Calculated properties

compound & space group & system & method & result \\
\hline
SrPbZr2O6 & Pmm2 & - & LDA & bulk modulus 147 GPa \\
Ga3AlSb4 & Amm2 & +1% uniaxial strain along [010] & PBE0@PBE & calculated band gap 1.56 eV \\
SiSn & P6₃/mmc, hexagonal & - & SevenNet-l3i5 (machine-learned potential) & volume 23.1 Å³ per atom \\
NiAl2 & P-3m1 & +1.5% biaxial strain in the (0001) plane, other dimensions held & MS2 & density of states within about 0.2 eV of the Fermi level 0.411 states/eV per atom; energy relative to the unstrained cell 5.310 meV/atom; mean in-plane stress, positive in tension 3.984 GPa \\